We ran r²SCAN+rVV10 on Ba₂AuP in I4₁/amd and found that its net magnetic moment μ is 0.00 Bohr magnetons per atom. We ran r²SCAN+rVV10 on Bi₃O₄F₂ in P4₂/mnm and found that its net magnetic moment μ is 0.00 Bohr magnetons per atom. We ran r²SCAN+rVV10 on MgAl₂GeN₄ in Pmn2₁ and found that its net magnetic moment μ is 0.00 Bohr magnetons per atom. When Sc2S3 in P63/m is calculated with r²SCAN, the net magnetic moment μ is 0.00 Bohr magnetons per atom. We ran r²SCAN on ZrNbC2 in P4/mmm and found that its net magnetic moment μ is 0.00 Bohr magnetons per atom. When CsAlBi₄ in Pnma is calculated with r²SCAN+rVV10, the net magnetic moment μ is 0.00 Bohr magnetons per atom. When Pb₃Bi₂Te₆ in Fddd is calculated with r²SCAN+rVV10, the net magnetic moment μ is 0.00 Bohr magnetons per atom. We ran r²SCAN+rVV10 on Ta₃Rh₄In₂Sb₃ in P4̄3m and found that its net magnetic moment μ is 0.00 Bohr magnetons per atom. When Sr₄SnTe₅ in R3̄m is calculated with r²SCAN+rVV10, the net magnetic moment μ is 0.00 Bohr magnetons per atom. When SrAg₂Si₂ in I4/mmm is calculated with r²SCAN, the net magnetic moment μ is 0.00 Bohr magnetons per atom. We ran HSE06 on Lu₂Sn₂O₇ in Imma and found that its net magnetic moment μ is 0.00 Bohr magnetons per atom. We ran HSE06+D3 on WMo₂Se₂S₄ in P3m1 and found that its net magnetic moment μ is 0.00 Bohr magnetons per atom. We ran r²SCAN+U on Ti2Nb4V4O11 in C2/m and found that its net magnetic moment μ is 0.00 Bohr magnetons per atom. When Al2SiO5 in C2/c is calculated with HSE06, the net magnetic moment μ is 0.00 Bohr magnetons per atom. When AlSiCN in Pmn21 is calculated with r²SCAN+rVV10, the net magnetic moment μ is 0.00 Bohr magnetons per atom. When Lu₂Pt₂BiSb in I4̄2d is calculated with r²SCAN+rVV10, the net magnetic moment μ is 0.00 Bohr magnetons per atom.